DFT results

crystal  case  functional  Wiberg bond order (WBO) of the zirconium–oxygen bond to the leaving group  central Zr atomic charge (IAO) [e]  net atomic charge of the leaving O from IAO population analysis [e]  Wiberg bond order of the Zr–F bond being formed
first transition state of Zr-O bond breaking in the wet etching of ZrO₂ by aqueous HF₂⁻ (cluster model Zr(OH)₃-OZr(OH)₃)  3 further explicit waters, etchant at 1 mol/L, a path on which the metal first binds the new group; at this point: Zr-F forms  ωB97M-V/SMD//B3LYP-D4  0.98  1.76  -0.83  0.08